Calculated properties

Calculations on CrZrN$_2$ (space group P4/mmm) with GGA-PBEsol yield a unit-cell parameter a of 3.106 Å, a lattice parameter c of 4.348 Å, a density ρ of 6.777 g/cm³, an average distance from each atom to its closest neighbor of 2.174 Å, a shortest N–neighbor distance in the first coordination shell of 2.174 Å and a longest N–X distance (X = first-shell neighbor) of 2.197 Å.

Calculations on Zn$_3$HgCd$_2$Te$_6$ (space group P3m1) (P3m1-type order, 20% pairs of dissimilar atoms) with GGA-PBEsol yield a unit-cell parameter a of 4.432 Å, a lattice parameter c of 21.96 Å, a density ρ of 6.165 g/cm³ and an average distance from each atom to its closest neighbor of 2.699 Å.

Calculations on ordered Zn$_{0.25}$Cd$_{0.75}$S$_{0.75}$Se$_{0.25}$ (space group P1) with GGA-PBEsol yield a unit-cell parameter a of 4.065 Å, a lattice parameter b of 7.098 Å, a lattice parameter c of 7.835 Å, a density ρ of 4.971 g/cm³ and an average distance from each atom to its closest neighbor of 2.442 Å.

Calculations on SnSiGeO$_6$ (space group P1) (-1.5% isotropic strain within the (001) plane) with r²SCAN yield a unit-cell parameter a of 4.809 Å, a lattice parameter b of 5.107 Å, a lattice parameter c of 5.790 Å, a density ρ of 4.147 g/cm³, an average distance from each atom to its closest neighbor of 1.695 Å and a shortest Ge–neighbor distance in the first coordination shell of 1.731 Å.

Calculations on Ge3Si3N8 (space group Pm) (+2.4% biaxial strain in the (100) plane) with GGA-PBE yield a unit-cell parameter a of 7.841 Å, a lattice parameter b of 3.098 Å, a lattice parameter c of 8.094 Å, a density ρ of 4.065 g/cm³, an average distance from each atom to its closest neighbor of 1.791 Å and a shortest Si–neighbor distance in the first coordination shell of 1.747 Å.

Calculations on moissanite-6H (SiC) (+3% isotropic strain within the (0001) plane) with GGA-PBEsol yield a unit-cell parameter a of 3.173 Å, a lattice parameter c of 15.03 Å, a density ρ of 3.049 g/cm³, an average distance from each atom to its closest neighbor of 1.896 Å, a shortest Si–neighbor distance in the first coordination shell of 1.894 Å and a longest Si–X distance (X = first-shell neighbor) of 1.932 Å. In the lab, unstrained SiC (6H, P63mc) shows a = 3.073, c = 15.079 Å. In the lab, unstrained SiC (α (6H), P63mc) shows a density of 3.2 g/cm³.

Calculations on VS$_2$ (space group P$\bar{3}$m1) (+1.2% isotropic strain within the (0001) plane) with PBE+D3(BJ) yield a unit-cell parameter a of 3.176 Å, a lattice parameter c of 5.573 Å, a density ρ of 3.925 g/cm³, an average distance from each atom to its closest neighbor of 2.340 Å, a shortest V–neighbor distance in the first coordination shell of 2.340 Å and a longest V–X distance (X = first-shell neighbor) of 2.340 Å. When unstrained VS2 (octahedral coordination, P-3m1) is measured, a = 3.221, c = 5.755 Å.

With GGA-PBEsol, we obtain for wurtzite AlP (space group P6$_3$mc) (+1% isotropic strain within the (0001) plane) a unit-cell parameter a of 3.898 Å, a lattice parameter c of 6.304 Å, a density ρ of 2.321 g/cm³, an average distance from each atom to its closest neighbor of 2.378 Å, a shortest P–neighbor distance in the first coordination shell of 2.378 Å and a longest P–X distance (X = first-shell neighbor) of 2.380 Å. As measured, unstrained AlP (cubic, F-43m) has a density of 2.4 g/cm³ (300 K).

Calculations on ordered Li$_{0.5}$K$_{0.5}$Br (space group P4/mmm) with GGA-PBE yield a unit-cell parameter a of 3.777 Å, a lattice parameter c of 23.04 Å, a density ρ of 3.120 g/cm³ and an average distance from each atom to its closest neighbor of 3.270 Å.

Calculations on ordered Zr$_{0.5}$Ti$_{0.5}$Si$_2$ (space group C2/m) (-0.8% isotropic strain within the (100) plane) with GGA-PBEsol yield a unit-cell parameter a of 14.06 Å, a lattice parameter b of 3.576 Å, a lattice parameter c of 7.158 Å, a density ρ of 4.641 g/cm³, an average distance from each atom to its closest neighbor of 2.496 Å and a shortest Si–neighbor distance in the first coordination shell of 2.343 Å.

With PBE+D3(BJ), we obtain for PtTaSe$_4$ (space group P2/m) (at a pressure of 2 GPa) a unit-cell parameter a of 5.578 Å, a lattice parameter b of 3.602 Å, a lattice parameter c of 6.210 Å, a density ρ of 9.210 g/cm³, an average distance from each atom to its closest neighbor of 2.549 Å and a shortest Ta–neighbor distance in the first coordination shell of 2.554 Å.

With GGA-PBE, we obtain for GaNi$_3$Nb$_2$ (space group P6$_3$/mmc) a unit-cell parameter a of 4.917 Å and a lattice parameter c of 7.786 Å.